{"formula": "lanthanum(III) tungstate", "sg": "No. 2", "experiment": "La2W3O12 (C2/c): formation enthalpy -4540 kJ/mol", "xc": "r2SCAN0", "formation energy per atom [eV per atom]": -2.79}
{"formula": "HgSiSr4", "sg": "No. 11", "xc": "a learned potential, harmonic, on a structure that the potential relaxed and DFT didn't", "frequency of the softest zone-centre optic mode with a machine-learning interatomic potential (negative when imaginary) [cm^-1]": 40, "ω_max(Γ) (MLIP, no LO-TO splitting) [cm^-1]": 201, "lowest cell-doubling zone-boundary phonon frequency (MLIP, imaginary modes shown as negative) [cm^-1]": 22, "largest imaginary phonon frequency from a machine-learning potential (given as negative, 0 if none) [cm^-1]": 0, "phonon ω_max (MLIP) [cm^-1]": 205, "MLIP-predicted mean phonon wavenumber [cm^-1]": 98}
{"formula": "GeNiTe", "sg": "No. 198", "xc": "r²SCAN", "shear elastic modulus [GPa]": 51, "E-modulus [GPa]": 131}
{"formula": "BGe3Hf5", "sg": "No. 193", "case": "(21-30)-oriented surface", "xc": "r²SCAN", "surface energy per unit area [J m⁻²]": 1.93}